DFT results

HSE gives Ge on Zr's site next to Si on Zr's site in monoclinic ZrO2 (space group P21/c) (in its lowest form at each charge) (remark: the supercell may bias an open shell's anisotropy; it may have changed its form; not checked against measurements) a defect level E(+1/0) − E$_{v}$, (001) biaxial strain of -2% of 1.192 eV.